Calculations on Ga$_{4}$GeSb$_{2}$Se (I$\bar{4}$2m) with r2SCAN+rVV10 and r2SCAN yield a polaron-renormalised hole mass of 0.30 mₑ. With r2SCAN, we obtain for AlInCa$_{2}$S$_{5}$ (Cmc2$_{1}$) a polaron-renormalised hole mass of 3.9 mₑ. With r2SCAN, we obtain for Zn$_{4}$TeSe$_{2}$S (I$\bar{4}$2m) a polaron-renormalised hole mass of 0.65 mₑ. Calculations on ZnSiN2 (I-42d) with r2SCAN yield a polaron-renormalised hole mass of 2.1 mₑ. Calculations on Pb2HgCrO6 (P-1) with r2SCAN+rVV10 and r2SCAN yield a polaron-renormalised hole mass of 9.4 mₑ. Calculations on Sn$_{2}$Mg$_{2}$As$_{3}$P (C2) with r2SCAN+rVV10 and r2SCAN yield a polaron-renormalised hole mass of 0.41 mₑ. With r2SCAN+rVV10 and r2SCAN, we obtain for BeCdTe$_{2}$ (Pna2$_{1}$) a polaron-renormalised hole mass of 0.66 mₑ. With r2SCAN, we obtain for SrCa2Ti2O7 (I4/mmm) a polaron-renormalised hole mass of 4.0 mₑ. Calculations on Sr$_{4}$Te$_{2}$SeS (P2/m) with r2SCAN+rVV10 and r2SCAN yield a polaron-renormalised hole mass of 0.97 mₑ. With r2SCAN, we obtain for KP$_{4}$N$_{7}$ (Pnma) a polaron-renormalised hole mass of 8.4 mₑ. With r2SCAN, we obtain for CdZnGe2As4 (I-4) a polaron-renormalised hole mass of 0.25 mₑ. With r2SCAN+rVV10 and r2SCAN, we obtain for HfTiS4 (C2/m) a polaron-renormalised hole mass of 1.2 mₑ. Calculations on CaSrGe (Pnma) with r2SCAN yield a polaron-renormalised hole mass of 0.67 mₑ. With r2SCAN, we obtain for LaYGa2O6 (Pmc21) a polaron-renormalised hole mass of 10 mₑ. With r2SCAN+rVV10 and r2SCAN, we obtain for SrY2Se4 (Pnma) a polaron-renormalised hole mass of 1.3 mₑ. With r2SCAN, we obtain for ErLiS$_{2}$ (R$\bar{3}$m) a polaron-renormalised hole mass of 2.2 mₑ. With r2SCAN, we obtain for MgSiP$_{2}$ (magnesium silicon phosphide) (Pna2$_{1}$) a polaron-renormalised hole mass of 0.68 mₑ. With r2SCAN, we obtain for GaScCu$_{2}$O$_{4}$ (P$\bar{3}$m1) a polaron-renormalised hole mass of 6.3 mₑ. Calculations on ScLu$_{15}$O$_{24}$ (C2) with r2SCAN yield a polaron-renormalised hole mass of 12 mₑ. Calculations on chalcopyrite AgGaSe2 (I-42d) with r2SCAN+rVV10 and r2SCAN yield a polaron-renormalised hole mass of 0.40 mₑ.